First-principles data

compound & space group & case & functional & remark & result \\
\hline
InLuZn & P-62m & - & r2SCAN & - & single-crystal elastic constant C44 61.24 GPa; Poisson's ratio (Hill) 0.226; isotropic aggregate V$_{P}$ 3.985 km/s; aggregate shear-wave velocity V$_{S}$ 2.372 km/s; Debye temperature from elastic constants 283.2 K \\
AgZn$_{2}$I$_{5}$ & #1 & - & PBEsol+D3 & - & mean atomic volume 31 A^3/atom \\
Ga4B2As5Sb & P3m1 & - & r2SCAN & - & computed electronic band gap 0.0 eV \\
Pb$_{3}$SeTe$_{2}$ & #71 & (001) biaxial strain, ε$_{∥}$ = +2%, ε$_{⊥}$ = 0 & BEEF-vdW & - & computed lowest direct bandgap 0.827 eV \\
GeTe$_{3}$ & #123 & - & HSE06 & - & K$_{0}$ 55 GPa \\
In2Al2As3P & R3m & - & PET-MAD-S 1.6 (machine-learned potential) & without LO-TO splitting & ω$_{max}$(Γ) 376 cm-1 \\
SrPtGeSi$_{2}$ & #42 & - & MACE-MPA-0 (machine-learned potential) & - & mean atomic volume 20 A^3/atom \\
CaLaIr & #107 & - & BLYP & doubtful & electronic DOS in a window of about ±0.2 eV centered on the Fermi energy 0.605 states/eV per atom; mean Fermi speed 2.261 10⁵ m/s \\
SrCa$_{2}$P$_{2}$ & #164 & - & r2SCAN & - & formation energy from the elements -1.4 eV atom⁻¹ \\
SrPdAuSi$_{2}$ & #22 & - & r2SCAN+SOC & - & mean atomic volume 19 A^3/atom \\
ordered Sc$_{0.5}$Ga$_{0.25}$Al$_{0.25}$N & #10 & - & r2SCAN & - & distance from scandium to the closest atom in its first coordination shell 2.188 Å; maximum distance from Sc to its first-shell neighbors 2.238 Å \\
Al5AsSb4 & I-4 & at 1.5 GPa & GW (G0W0 from HSE06) & - & computed electronic band gap 1.9 eV \\
ordered In$_{0.4}$Al$_{0.6}$Sb & #160 & - & r2SCAN & - & minimum optical phonon frequency ω$_{min}$ at the Γ point (imaginary modes negative) 29.41 cm-1 \\
B2 TiCo & Pm-3m & - & PET-OMat-S (machine-learned potential) & - & mean atomic volume 13 A^3/atom \\
Hf$_{2}$TiSSe$_{5}$ & #8 & under 1.5 GPa pressure & HSE06+D3(BJ) & - & computed electronic band gap 0.3 eV \\
In2AlBSb4 & P-42m & - & LDA & - & electronic DOS in a window of about ±0.4 eV centered on the Fermi energy 0.093 states/eV per atom \\
YGaAl3N5 & Imm2 & on the lattice of InGaAl3N5 & LDA & - & computed electronic band gap 2.1 eV \\
Sr$_{4}$SnS$_{5}$ & #166 & - & HSE06 & without LO-TO splitting & ω$_{max}$(Γ) 279 cm-1 \\
ScPdCuGe2 & I-4m2 & -3.6% biaxial strain in the (001) plane, other dimensions held & HSE06 & without LO-TO splitting & ω$_{max}$(Γ) 344 cm-1 \\
ordered Sc$_{0.375}$In$_{0.375}$Al$_{0.125}$Ga$_{0.125}$N & #10 & - & PET-OMat-S (machine-learned potential) & - & isotropic shear modulus μ (Hill approximation) 94.87 GPa; Hill-averaged Young's modulus 241.9 GPa; max. Γ phonon freq. (computed cell) 616.3 cm-1; mixing enthalpy with respect to P2/m Sc$_{3}$In$_{3}$Ga$_{2}$N$_{8}$ and P2/m Sc$_{3}$In$_{3}$Al$_{2}$N$_{8}$ -0.488 meV atom⁻¹; Poisson's ratio (Hill) 0.275; isotropic aggregate V$_{P}$ 7.028 km/s \\
Ir$_{2}$AuZn$_{4}$ & #65 & - & r2SCAN-L & - & computed electronic band gap 0.0 eV \\
Sn$_{2}$PbSi & #156 & under 3 GPa pressure & r2SCAN & - & electronic DOS in a window of about ±0.2 eV centered on the Fermi energy 0.168 states/eV per atom \\
La$_{3}$YO$_{4}$F$_{4}$ & #107 & - & r2SCAN & - & reciprocal of the direction-averaged inverse hole effective mass 2.552 m_e; max. Γ phonon freq. (computed cell) 558.5 cm-1; mixing enthalpy with respect to P4/nmm YOF and P4/nmm LaOF 17.15 meV atom⁻¹ \\
discandium carbide (Sc$_{2}$C) & #166 & - & PBEsol & - & ab-plane electron-phonon resistivity at 300 K 26.70 μΩ cm; phonon resistivity ρ$_{ph}$ parallel to c at T = 300 K 174.5 μΩ cm; λ$_{ep}$ 0.196; mean free path of electrons at 300 K 5.331 nm \\
Hf$_{3}$C$_{2}$N & #139 & - & HSE06 & - & computed electronic band gap 0.0 eV \\
Al2H5F & C2 & - & r2SCAN & - & aggregate shear-wave velocity V$_{S}$ 5.153 km/s; Debye temperature from elastic constants 806.5 K \\
ZnIr$_{2}$Sn$_{2}$ & #164 & - & HSE06 & without LO-TO splitting & ω$_{max}$(Γ) 202 cm-1 \\
In3Ga2P3Sb2 & R3m & - & PET-OMat-S+D3(BJ) (machine-learned potential) & - & mean atomic volume 27 A^3/atom \\
ordered CuIn$_{0.5}$Al$_{0.5}$S$_{2}$ & #121 & - & PET-OMAD-S (machine-learned potential) & - & minimum optical phonon frequency ω$_{min}$ at the Γ point (imaginary modes negative) 68.85 cm-1 \\
ZnHgSe2 & P-4m2 & - & PBEsol & - & computed electronic band gap 0.0 eV \\
SnGeSi & #156 & +1% (0001) biaxial strain & GFN1-xTB (tight binding) & without LO-TO splitting & ω$_{max}$(Γ) 437 cm-1 \\
In$_{2}$Ga$_{4}$NP$_{4}$As & #1 & - & GAM & - & reciprocal of the direction-averaged inverse hole effective mass 0.266 m_e; mixing enthalpy with respect to R3 In$_{6}$NP$_{4}$As and R3 Ga$_{6}$NP$_{4}$As -6.080 meV atom⁻¹ \\